First-principles data

[HSE06 + spin-orbit coupling] Al0.6875Ga0.3125As/In0.125Al0.875P on GaAs(001): band offset CBM(In0.125Al0.875P) − CBM(Al0.6875Ga0.3125As) = -0.482 eV, band offset VBM(Al0.6875Ga0.3125As) − VBM(In0.125Al0.875P) = 0.476 eV, calculated band gap Eg of Al0.6875Ga0.3125As = 1.954 eV, calculated band gap Eg of In0.125Al0.875P = 1.949 eV
[HSE06 + spin-orbit coupling] Hg0.6875Cd0.3125Se0.1875Te0.8125/CdTe heterojunction, coherently strained to (110)-oriented CdS0.0625Te0.9375 (remark: a layer has next to no gap): band offset CBM(CdTe) − CBM(Hg0.6875Cd0.3125Se0.1875Te0.8125) = 1.007 eV, band offset VBM(Hg0.6875Cd0.3125Se0.1875Te0.8125) − VBM(CdTe) = 0.215 eV, calculated band gap Eg of Hg0.6875Cd0.3125Se0.1875Te0.8125 = 0.043 eV, calculated band gap Eg of CdTe = 1.265 eV
[a dielectric-dependent hybrid + spin-orbit coupling] BaSnO3/LaInO3 on LaInO3(001) (remark: this method failed a lab check: barrier for electrons): band offset CBM(LaInO3) − CBM(BaSnO3) = 2.290 eV [lab value: the interface of BaSnO3 with LaInO3 (perovskite): conduction band offset 1.6 eV (in size, approximate)]
[HSE06 + spin-orbit coupling] AlxGa1−xAs (x = 0.4375)/Hg0.1875Zn0.5Mg0.3125S heterojunction, coherently strained to (110)-oriented GaAs (remark: this method failed a lab check: barrier for electrons): band offset CBM(Hg0.1875Zn0.5Mg0.3125S) − CBM(Al0.4375Ga0.5625As) = -0.628 eV